Calculated properties

amino-functionalized HfO2(001) (monoclinic phase, μ-NH2 coverage 3.8/nm², μ-OH coverage 3.8/nm²), reaction O-H* + HfCl4 → O-HfCl3* + HCl, 1.06 nm² cell, gas at 10 Pa
functional: transition-state theory on ωB97M-V//r²SCAN+rVV10
remark: not checked against measurements; the slab has a lower form
Arrhenius activation energy of desorption of the gaseous product (250 °C): 0.45 eV
log10 of the rate constant of desorption of the gaseous product in s⁻¹ (250 °C): 11.3

bare TiN(100) surface, H2 adsorbed on a full inhibitor layer of thiophene (bound by thiophene → C4H3S* + ½ H2; 3.9 per nm²), 1.78 nm² cell, gas at 10 Pa
functional: transition-state theory on r²SCAN+rVV10
remark: this method missed its lab check on layers' densities and losses
log10 of the equilibrium fractional coverage by the intact molecule, ignoring reactions (250 °C): -8.3

SiO2(101) (α-cristobalite, 4.9 Si-H/nm²), reaction Mo(PhEt)2 → Mo(PhEt)* + PhEt (Mo(PhEt)2 = bis(ethylbenzene)molybdenum), 1.63 nm² cell
functional: rev-vdW-DF2//r²SCAN+rVV10
remark: not checked against measurements
reaction energy (from the separated reactants to the separated products): 1.71 eV

clean (110) facet of W, reaction C2H3O2* → C2H3O* + O* at a full inhibitor layer of acetic acid (bound by AcOH → C2H3O2* + ½ H2; 7.4 per nm²), 1.48 nm² cell
functional: transition-state theory on r²SCAN+rVV10
remark: this method missed its lab check on layers' densities and losses; faster ways of decomposing weren't searched; the loss may only thin the layer; the product can fall back, so it assumes a further step that takes 1 s; the products may lie far above their lowest places; with estimated vibrations
log10 of the net rate per site in s⁻¹, ignoring competing reactions (150 °C): -22.9
log10 of the net rate per site in s⁻¹, ignoring competing reactions (250 °C): -18.5
log10 of the net rate per site in s⁻¹, ignoring competing reactions (350 °C): -15.6
log10 of the net rate per site in s⁻¹, ignoring competing reactions (450 °C): -13.5

bare Cu(111), reaction Mn(iPr-amd)2 → C16H33MnN4* + H* (by C-H scission; Mn(iPr-amd)2 = bis(N,N'-diisopropylacetamidinato)manganese), 1.48 nm² cell, gas at 10 Pa
functional: transition-state theory on rev-vdW-DF2//r²SCAN+rVV10
remark: this method missed its lab check on sticking probabilities; assumes that the H is carried off; crowded by its periodic images; the adsorbed molecule has a nearly broken bond; with estimated vibrations
log10 of the net rate per site in s⁻¹, ignoring competing reactions (150 °C): 2.1
log10 of the net rate per site in s⁻¹, ignoring competing reactions (250 °C): 3.4
log10 of the net rate per site in s⁻¹, ignoring competing reactions (350 °C): 2.4
log10 of the net rate per site in s⁻¹, ignoring competing reactions (450 °C): 1.7

clean (0001) facet of Ru, reaction HfCl4 → HfCl3* + Cl* at a full inhibitor layer of p-toluidine (bound by toluidine → C7H8N* + ½ H2; 1.9 per nm²), 1.57 nm² cell
functional: r²SCAN+rVV10
remark: an unconfirmed saddle; the inhibitors move aside, over an unknown barrier
reacting Hf-Cl distance at the transition state: 3.22 Å
reacting Hf-Ru distance at the transition state: 2.75 Å
reacting Cl-Ru distance at the transition state: 2.47 Å